Computed values

Within DFT (PBEsol), a neutral N vacancy (next to 6 Zr) in Zr2VCN2 (P3m1) (24-atom cell) is found to have a density of states within about 0.4 eV of the Fermi energy of 0.467 states/eV per atom, a spin polarisation in the vicinity of the Fermi level of 1.15 %, a total magnetic moment per cell of 0.175 μ_B and a highest spin magnetic moment among all atomic sites of 0.263 μ_B. Within r2SCAN meta-GGA, Fe3Ni20B6 (Fm-3m) is found to have a density of states within about 0.4 eV of the Fermi energy of 0.685 states/eV per atom, a spin polarisation in the vicinity of the Fermi level of -34.78 % and a highest spin magnetic moment among all atomic sites of 3.439 μ_B. Within r2SCAN+SOC, iridium incorporated on the tungsten sublattice in WAs₂ (C2/m) (on 1 of 12 sublattice sites) is found to have a density of states within about 0.4 eV of the Fermi energy of 0.351 states/eV per atom. Within r2SCAN+rVV10, a neutral vacancy on the oxygen sublattice (2-fold site) in K₃Mn₂O₈ (R3̄m) (supercell of 26 atoms) is found to have a density of states within about 0.4 eV of the Fermi energy of 0.387 states/eV per atom, a spin polarisation in the vicinity of the Fermi level of 98.03 %, a total magnetic moment per cell of 4 μ_B and a highest spin magnetic moment among all atomic sites of 1.819 μ_B. Within r2SCAN meta-GGA, silver incorporated on the magnesium sublattice in MgV₂O₄ (I4₁/amd) (on 1 of 4 sublattice sites) (remark: not the ground state) is found to have a density of states within about 0.4 eV of the Fermi energy of 0.459 states/eV per atom, a spin polarisation in the vicinity of the Fermi level of 99.90 %, a total magnetic moment per cell of 15 μ_B and a highest spin magnetic moment among all atomic sites of 1.565 μ_B. Within HSE06 hybrid DFT, La2Cu2O5 (C2/m) is found to have a density of states within about 0.4 eV of the Fermi energy of 0.163 states/eV per atom. Manganese incorporated on the tantalum sublattice (site 2 of 2) in TaZn₃ (P6₃/mmc) (on 1 of 12 sublattice sites) was studied in DFT (PBEsol), where its density of states within about 0.4 eV of the Fermi energy equals 0.374 states/eV per atom, its spin polarisation in the vicinity of the Fermi level equals 5.13 %, its total magnetic moment per cell equals 1.875 μ_B and its highest spin magnetic moment among all atomic sites equals 2.530 μ_B. Within r2SCAN meta-GGA, W₂Rh₉Zn (P4/mmm) is found to have a density of states within about 0.4 eV of the Fermi energy of 0.711 states/eV per atom.